DFT results

Calculations on orthorhombic copper germanium telluride (Imm2, No. 44) with DFT (r2SCAN) yield a density of states N(E) averaged over approximately EF ± 0.2 eV of 0.155 states/eV per atom.
With DFT (LDA), we obtain for rhombohedral Hf3In2 (R-3m, No. 166) a density of states N(E) averaged over approximately EF ± 0.2 eV of 0.947 states/eV per atom.
With DFT (r2SCAN), we obtain for monoclinic CrMoPAs3 (Cm, No. 8) a density of states N(E) averaged over approximately EF ± 0.2 eV of 0.295 states/eV per atom.
Calculations on hexagonal Fe2CoPd (P-6m2, No. 187) with DFT (LDA) yield a density of states N(E) averaged over approximately EF ± 0.2 eV of 1.177 states/eV per atom, a mean carrier speed at the Fermi energy of 2.321 10⁵ m/s, a spin polarisation of the electronic states near the Fermi level of -55.61 % and a largest local magnetic moment (spin contribution) of 2.546 μ_B.